Formula, Space group, System, Method, Result
Ba2CdAl2O6, C2/m, -, r²SCAN, calculated E_gap 2.7 eV
Ga2NSb, Pmc2_1, -, HSE06, atomic volume 19 Å^3/atom
IrGa2, Immm, on the lattice of IrAl2, HSE06, calculated E_gap 0.0 eV
Cs2LiRhBr6, P-3m1, -, PBEsol, GH 5.79 GPa; isotropic Young's modulus in the Voigt–Reuss–Hill (VRH) scheme 14.86 GPa; stiffness matrix element C11 26.28 GPa; stiffness matrix element C12 8.08 GPa; stiffness matrix element C13 2.68 GPa; stiffness matrix element C33 24.67 GPa